Simulation summary

r2SCAN+D3(BJ)-ATM gives Mg2Zn3Se2Te3 (No. 160) an average electron effective mass of 0.16 m0.